DFT results

With HSE06, we obtain for As_Hf in m-hafnia (net spin 1 μB at charge 0 and 0 μB at charge -1) (remark: one charge is never the lowest (negative U); the host also self-traps holes; such barriers missed their lab check, and real ones can be far lower) a Marcus hole-capture barrier, q = -1 of 0.14 eV.
Calculations on a nearest-neighbor Zn_Si–Bi_Si pair in diamond cubic silicon (net spin 1 μB at charge 0 and 0 μB at charge -1) with HSE06 (remark: such barriers missed their lab check, and real ones can be far lower) yield a Marcus barrier for conduction-band electron capture by the 0 charge state of 1.30 eV and a Marcus hole-capture barrier, q = -1 of 0.08 eV.